{"formula": "bixbyite In2O3", "sg": "Ia-3, #206", "case": "Zn-Mg pair (ZnIn–MgIn), charge -1, spin 1/2, on the In site with 6 O at a mean 2.18 Å and the In site with 6 O at a mean 2.19 Å, about C1 symmetry, nucleus: Mg with 6 O at 2.10 to 2.18 Å, part of the defect, 2.18 Å from the atom with the most spin", "xc": "hybrid DFT (HSE06)", "remark": "this charge is never the stable one", "magnesium-25 quadrupole coupling constant eQV_zz/h [MHz]": 5.79, "η_EFG": 0.33, "∫(ρ↑ − ρ↓) dV over the atom's Voronoi cell [electrons]": -0.005, "site-projected net spin of s character (PAW sphere) [electrons]": -0.001, "PAW-sphere p spin population of the atom [electrons]": -0.001}
{"formula": "MgO", "sg": "Fm-3m", "case": "Al on Mg's site next to a vacancy of Mg, charge +1, spin 1, about C2v symmetry, nucleus: Mg with 6 O at 2.04 to 2.15 Å, 2.15 Å from the atom with the most spin, mean of 4 alike", "xc": "hybrid DFT (HSE06)", "magnesium-25 quadrupole coupling constant eQV_zz/h [MHz]": 3.47, "η_EFG": 0.49, "∫(ρ↑ − ρ↓) dV over the atom's Voronoi cell [electrons]": -0.005, "site-projected net spin of s character (PAW sphere) [electrons]": -0.001, "PAW-sphere p spin population of the atom [electrons]": -0.001, "d-projected spin magnetization within the atom's PAW sphere [electrons]": -0.001}
{"formula": "θ-Al2O3", "case": "Mg-Mg pair (MgAl–MgAl), charge +1, spin 3/2, on the Al site with 4 O at a mean 1.77 Å and the Al site with 6 O at a mean 1.93 Å, about C1 symmetry, nucleus: Mg with 6 O at 1.96 to 2.12 Å, part of the defect, 2.06 Å from the atom with the most spin", "xc": "PBEsol on HSE06 geometries", "magnesium-25 quadrupole coupling constant eQV_zz/h [MHz]": 5.46, "∫(ρ↑ − ρ↓) dV over the atom's Voronoi cell [electrons]": -0.003}
{"formula": "C", "sg": "Fd-3m, #227", "case": "Mg-B pair (MgC–BC), charge 0, spin 1/2, about Cs symmetry, nucleus: Mg with 11 C at 1.87 to 2.59 Å and 1 B at 1.88 Å, part of the defect, 1.92 Å from the atom with the most spin", "xc": "DD-PBE0 on HSE06 geometries", "magnesium-25 quadrupole coupling constant eQV_zz/h [MHz]": -26.8, "∫(ρ↑ − ρ↓) dV over the atom's Voronoi cell [electrons]": 0.059}
{"formula": "zinc-blende GaP", "sg": "F-43m", "case": "Mg on Ga's site next to a vacancy of P, charge -3, spin 1/2, about Cs symmetry, nucleus: Mg with 3 P at 2.59 to 2.64 Å and 3 Ga at 2.80 to 2.95 Å, part of the defect, 2.94 Å from the atom with the most spin", "xc": "DD-PBE0 on HSE06 geometries", "magnesium-25 quadrupole coupling constant eQV_zz/h [MHz]": -2.73, "∫(ρ↑ − ρ↓) dV over the atom's Voronoi cell [electrons]": 0.065}
{"formula": "HfZrO4", "sg": "Pc, #7", "case": "W-Mg pair (WHf–MgHf), polar orthorhombic phase, Hf and Zr in alternate (001) planes, charge +1, spin 1/2, about C1 symmetry, nucleus: Mg with 6 O at 2.03 to 2.38 Å, part of the defect, 2.1 Å from the atom with the most spin", "xc": "r2SCAN on HSE06 geometries", "magnesium-25 quadrupole coupling constant eQV_zz/h [MHz]": 4.62, "∫(ρ↑ − ρ↓) dV over the atom's Voronoi cell [electrons]": -0.005}
{"formula": "wurtzite AlN", "sg": "P6_3mc, #186", "case": "Mg-Ca pair (MgAl–CaAl), charge +1, spin 3/2, about Cs symmetry, nucleus: Mg with 4 N at 1.98 to 2.11 Å, part of the defect, 2.11 Å from the atom with the most spin", "xc": "DD-PBE0 on HSE06 geometries", "remark": "a state with opposed spins is lower; the ground state is unsure", "magnesium-25 quadrupole coupling constant eQV_zz/h [MHz]": 14.4, "∫(ρ↑ − ρ↓) dV over the atom's Voronoi cell [electrons]": 0.006}
{"formula": "β-Si3N4", "sg": "P63/m", "case": "Mg on Si's site next to Ti on Si's site, charge -1, spin 1/2, about C1 symmetry, nucleus: Mg with 4 N at 1.93 to 2.02 Å, part of the defect, 2.02 Å from the atom with the most spin", "xc": "PBEsol on HSE06 geometries", "magnesium-25 quadrupole coupling constant eQV_zz/h [MHz]": 6.61, "∫(ρ↑ − ρ↓) dV over the atom's Voronoi cell [electrons]": -0.001}
{"formula": "alpha-GaN", "case": "Zn-Mg pair (ZnGa–MgGa), charge -1, spin 1/2, about C1 symmetry, nucleus: Mg with 4 N at 2.01 to 2.10 Å, part of the defect, 2.1 Å from the atom with the most spin", "xc": "DD-PBE0 on HSE06 geometries", "magnesium-25 quadrupole coupling constant eQV_zz/h [MHz]": 8.00, "∫(ρ↑ − ρ↓) dV over the atom's Voronoi cell [electrons]": 0.014}
{"formula": "monoclinic ZrO2", "sg": "P2_1/c, #14", "case": "Mg-Cl pair (MgZr–ClO), charge -2, spin 1/2, on the O site with 3 Zr at a mean 2.09 Å, about C1 symmetry, nucleus: Mg with 5 O at 1.97 to 2.25 Å and 1 Cl at 2.35 Å, part of the defect, 4.63 Å from the atom with the most spin", "xc": "hybrid DFT (HSE06)", "magnesium-25 quadrupole coupling constant eQV_zz/h [MHz]": -5.50, "η_EFG": 0.85, "∫(ρ↑ − ρ↓) dV over the atom's Voronoi cell [electrons]": 0.000}
{"formula": "4H-SiC", "case": "Mg-Mg pair (MgSi–MgSi), 4H polytype, charge -1, spin 3/2, on the hexagonal site of Si and the quasi-cubic site of Si, about C1 symmetry, nucleus: Mg with 4 C at 2.05 to 2.15 Å, part of the defect, 2.09 Å from the atom with the most spin", "xc": "r2SCAN on HSE06 geometries", "magnesium-25 quadrupole coupling constant eQV_zz/h [MHz]": -11.7, "∫(ρ↑ − ρ↓) dV over the atom's Voronoi cell [electrons]": 0.070}
{"formula": "monoclinic HfO2", "case": "S-Mg pair (SO–MgHf), charge +1, spin 1/2, on the O site with 3 Hf at a mean 2.08 Å, about C1 symmetry, nucleus: Mg with 6 O at 2.00 to 2.47 Å and 1 S at 2.43 Å, part of the defect, 2.43 Å from the atom with the most spin", "xc": "PBEsol on HSE06 geometries", "remark": "this charge is never the stable one; the sign means little, as η is near 1", "magnesium-25 quadrupole coupling constant eQV_zz/h [MHz]": -7.46}